First-principles data

[r2SCAN] Al9Si2O19B [No. 8]: κ_ph,a (300 K, r2SCAN BTE) = 10.17 W/(m·K), lattice contribution to the thermal conductivity along b at 300 K (Boltzmann transport, r2SCAN meta-GGA) = 15.98 W/(m·K), c-axis κ_lat at 300 K from first-principles Boltzmann transport (r²SCAN) = 12.30 W/(m·K), κ-weighted median phonon MFP (r2SCAN, BTE, 300 K) = 84.5 nm, isotopically pure average lattice thermal conductivity at 300 K (r2SCAN, BTE) = 12.83 W/(m·K), fractional four-phonon contribution to the inverse lifetime of heat-carrying phonons at 300 K from Boltzmann transport theory at the r2SCAN level = 5.6 %
[r2SCAN] Al8SbP7 [F-43m]: κ_ph,a (300 K, r2SCAN BTE) = 43.84 W/(m·K), lattice contribution to the thermal conductivity along b at 300 K (Boltzmann transport, r2SCAN meta-GGA) = 43.84 W/(m·K), c-axis κ_lat at 300 K from first-principles Boltzmann transport (r²SCAN) = 43.84 W/(m·K), κ-weighted median phonon MFP (r2SCAN, BTE, 300 K) = 179.5 nm, isotopically pure average lattice thermal conductivity at 300 K (r2SCAN, BTE) = 44.42 W/(m·K), fractional four-phonon contribution to the inverse lifetime of heat-carrying phonons at 300 K from Boltzmann transport theory at the r2SCAN level = 6.9 %
[r2SCAN] MnBaTeO6 [No. 149] (remark: without scattering by spins): κ_ph,a (300 K, r2SCAN BTE) = 9.81 W/(m·K), lattice contribution to the thermal conductivity along b at 300 K (Boltzmann transport, r2SCAN meta-GGA) = 9.81 W/(m·K), c-axis κ_lat at 300 K from first-principles Boltzmann transport (r²SCAN) = 4.98 W/(m·K), isotopically pure average lattice thermal conductivity at 300 K (r2SCAN, BTE) = 8.29 W/(m·K), maximum directional lattice thermal conductivity at 300 K from the Boltzmann transport equation with r2SCAN = 9.81 W/(m·K)
[r2SCAN] LaSbO4 [Pbcn]: κ_ph,a (300 K, r2SCAN BTE) = 2.98 W/(m·K), lattice contribution to the thermal conductivity along b at 300 K (Boltzmann transport, r2SCAN meta-GGA) = 2.79 W/(m·K), c-axis κ_lat at 300 K from first-principles Boltzmann transport (r²SCAN) = 2.34 W/(m·K), κ-weighted median phonon MFP (r2SCAN, BTE, 300 K) = 19.5 nm, isotopically pure average lattice thermal conductivity at 300 K (r2SCAN, BTE) = 2.81 W/(m·K), fractional four-phonon contribution to the inverse lifetime of heat-carrying phonons at 300 K from Boltzmann transport theory at the r2SCAN level = 7.0 %